rev-vdW-DF2 predicts that an ordered monolayer of the phosphonic acid C8H19O3P (R-PO(OH)2 → RPO3* + H2, R = octyl) on bare Cu(100) (4.51 molecules per nm², 2 per cell) (remark: not checked against measurements) has a reaction energy per molecule relative to the uncoated surface and gas-phase molecules (negative = favorable) of -1.57 eV, an areal reaction energy ΔE/A (uncoated surface and gas as reference, ΔE < 0 favorable) of -7.1 eV/nm² and a work function Φ of the uncoated substrate of 4.81 eV. BEEF-vdW on rev-vdW-DF2 geometries gives an ordered monolayer of the amine C18H39N (R-NH2 → RNH2*, R = octadecyl) on bare Mo(110) (4.77 molecules per nm², 1 per cell) (remark: not checked against measurements) a reaction energy per molecule relative to the uncoated surface and gas-phase molecules (negative = favorable) of -1.97 eV and a work function Φ of the uncoated substrate of 4.79 eV.